First-principles data

DFT-HSE06 run on GeSi2(100) slab (C2/m), hydrogen-terminated film, 5.8 Å thick finished: electron affinity = 3.0 eV
DFT (LDA) run on W2Mo (Fmmm), (010) surface, 8.9 Å film (remark: doubtful: it includes the strain energy of another functional's geometry) finished: surface energy per unit area = 3.7 J/m2